Calculated properties

monoclinic La8P4SeS2 (#12) | rev-vdW-DF2 (remark: doubtful: it includes the strain energy of another functional's geometry) | alloy formation enthalpy from the C2/m parent compounds La8P4S3 and La8P4Se3 -0.481 meV per atom